First-principles data

With r²SCAN, we obtain for CaRuO5 (P21/c, no. 14) a heat of formation of -1.39 eV/atom.
With r²SCAN+rVV10, we obtain for YCu5S4 (P-31m) a heat of formation of -0.76 eV/atom.
With r²SCAN+rVV10, we obtain for Zn2OS (P21) a heat of formation of -1.27 eV/atom.
Calculations on AlNbIrTe5 (P21/m, no. 11) with r²SCAN+rVV10 yield a heat of formation of -0.46 eV/atom.